rhombohedral Ta₅Mo₂ [R3̄m, rhombohedral], (0001) face, 6.5 Å film
functional: DFT-PBEsol
E_vac − EF: 3.71 eV

SrMg6In6 [C2/m], neutral Mg vacancy (site 3 of 3), 26-atom cell, from the pure elements
functional: TM
remark: doubtful: it includes the strain energy of another functional's geometry
E_f: 0.87 eV